Within the study of doping limits (r2SCAN, against HSE06's band edges), Ag2ZnSiS4 (Pc) is found to have an n-type dopability limit below the conduction-band minimum (CBM) of 1.173 eV and a p-type Fermi-level pinning energy above the valence-band maximum of 0.30 eV.
Within DFT (r2SCAN), YCo2Ge2 (I4/mmm) is found to have a ρ_calc of 7.40 g/cm³, an E_hull (compound itself excluded from the hull) of -67 meV atom⁻¹, a cohesive energy (E_coh) of 4.82 eV atom⁻¹ and an electronic DOS g(EF) of 0.48 per eV per atom.